Simulation summary

Crystal, System, Functional, Remark, Result
FeCl2(10-14) surface, "reaction Fe(PMe3)* + 2 Cl* → Fe vacancy + FeCl2(PMe3)(g) at a top Fe atom (originally bonded to 5 Cl), simulation cell with a 1.50 nm² cross-section parallel to the surface", RPBE//r²SCAN+rVV10, not checked against measurements; includes a rearrangement of the surface; its electronic state is in doubt; the vacancy's form may be peculiar to r2SCAN+rVV10, energy required for desorption of the etch product -0.32 eV
low-density amorphous structure of InGaZnO4 at 5.24 grams per cubic centimetre, "O atom (neighbours Zn at 1.92 Å (which has 4 O), Ga at 1.92 Å (4 O), Ga at 1.94 Å (4 O), Zn at 2.40 Å (4 O); 2.75 Å from the defect) at an O vacancy holding one H (charge +1; as H on metal; the missing O was bonded to 2 In and 2 Zn; nearest metals In at 2.0 Å, Zn at 2.2 Å, In at 2.2 Å, Zn at 2.3 Å and Ga at 3.4 Å)", LAK ΔSCF on r²SCAN geometries, "not checked against measurements; a learned potential made the glass; without the cell's charged background, about 0.2 eV higher per unit of positive charge", "EB(O 1s) − ⟨EB(O 1s, defect-free film)⟩ 0.72 eV"